Computed values

| compound | space group | case | method | result | observed |
|---|---|---|---|---|---|
| Ta4IrCu3 | Pmmm | - | PBEsol | mean atomic volume 14.8 Å^3/atom | - |
| Ag4In2SnSb | Pm | - | HSEsol | theoretical VBM–CBM gap 0.00 eV | - |
| TaNi7 | C2/m | no spin | r2SCAN | electronic DOS in a window of about ±0.4 eV centered on the Fermi energy 1.340 states/eV per atom; total energy minus that of the run with ferromagnetic starting moments 12.63 meV per Ni atom | - |
| InGa3Al2N6 | C222 | -1% biaxial strain in the (001) plane | GW (G₀W₀@PBEsol) | theoretical VBM–CBM gap 2.98 eV | - |
| Cs2Hg2Te3 | C2/m | - | PBEsol | formation energy from the elements -0.55 eV atom⁻¹ | - |
| Mn2C | P63/mmc | on the lattice of Mn2N | PBEsol | electronic DOS in a window of about ±0.2 eV centered on the Fermi energy 0.491 states/eV per atom; Hill shear modulus 244.7 GPa; E_Hill 600.4 GPa; C11 639.9 GPa; C12 195.9 GPa; C13 197.9 GPa | - |
| NaBrF2 | R-3m | -2.4% biaxial strain in the (0001) plane | r2SCAN | onset energy of strong light absorption (abs. coeff. 10/μm) 5.373 eV; R at 589 nm 6.669 %; refractive index at 589 nm 1.696; extinction coefficient κ (λ = 589 nm) 0.001; refractive index at 193 nm 2.684; extinction coefficient κ (λ = 193 nm) 1.516 | - |
| Ag2Sb2MnTe6 | C2/m | - | MACE-MPA-0 (machine-learned potential) | mean atomic volume 29.5 Å^3/atom | - |
| ordered Hf0.5Zr0.5VN2 | R3m | - | PET-OMat-S (machine-learned potential) | lowest optical phonon frequency at Γ (imaginary shown as negative) 101.1 cm⁻¹ | - |
| Ga3PAs2 | Immm | on the lattice of In3PAs2 | HSE06 | electronic DOS in a window of about ±0.2 eV centered on the Fermi energy 0.532 states/eV per atom | - |
| Kr (krypton) | P63/mmc | - | DD-r²SCANH | theoretical VBM–CBM gap 12.11 eV | Kr (solid, Fm-3m): band gap = 11.6 eV (single crystal) |
| HfZr2PdNi3Sb4 | Pm | - | TPSS | electronic DOS in a window of about ±0.4 eV centered on the Fermi energy 0.489 states/eV per atom | - |